Calculated properties

Q: What does r²SCAN+rVV10 give for lithium tin bromide (Li2SnBr4) (C2/m, No. 12)?
A: The average Bader charge of Li is 0.91 e, the average Bader charge of Sn is 1.21 e and the average Bader charge of Br is -0.75 e.

Q: What does r²SCAN+U give for magnesium iron oxide (MgFeO3) (Pnma, No. 62)?
A: The orbital-resolved DOS at EF for Fe 3d (eV⁻¹ per Fe atom) is 0.14 and the orbital-resolved DOS at EF for O 2p (eV⁻¹ per O atom) is 0.16.

Task: estimate the r2SCAN meta-GGA result for AuPa(PO4)2 (C2/m).
Answer: electron effective mass me* along the c direction 50 m_0

Task: estimate the r2SCAN meta-GGA result for calcium manganese ruthenium arsenide (CaMnRuAs2) (I-4m2, No. 119).
Answer: modulus of elasticity in shear 28.1 GPa, tensile modulus 74.7 GPa, Poisson's coefficient ν 0.33, mass density 6.17 g/cm3, bulk modulus (K) 67.8 GPa and A^U 1.3

Task: estimate the r2SCAN meta-GGA result for intermetallic RhGa2 (Cmcm, No. 63).
Answer: absorptive part of the interband relative permittivity at 0.5 eV 31, absorptive part of the interband relative permittivity at 0.75 eV 23, absorptive part of the interband relative permittivity at 1 eV 23, absorptive part of the interband relative permittivity at 1.25 eV 21, absorptive part of the interband relative permittivity at 1.5 eV 18 and absorptive part of the interband relative permittivity at 2 eV 14

Q: What does r2SCAN meta-GGA give for intermetallic Sr2Cu3 (Cmcm, No. 63)?
A: The nearest-neighbour Cu–Cu distance is 2.44 Å and the Sr–Cu nearest-neighbor distance is 3.13 Å.

Task: estimate the r2SCAN meta-GGA result for FeIrCuZn (I-4m2).
Answer: relative change in magnetic moment per unit volumetric strain, (dM/M)/(dV/V) 0.49 and bulk modulus (K) 190 GPa

Q: What does r2SCAN meta-GGA give for intermetallic Ca2PdSn2 (P4/mbm, No. 127)?
A: The hyperbolic bandwidth is 0.00 eV and the absorptive part ε2 of the interband dielectric function averaged from 800 to 2500 nm is 20.